Computed values

DFT (PBEsol) gives the (11-20) face of ZnSnCTe (#160) (3.8 Å thick) an ionization energy of 5.07 eV.

PBE+D3 gives the (110) face of ordered K$_{0.5}$Rb$_{0.5}$Au (#225) (5.8 Å thick) an ionization energy of 2.36 eV.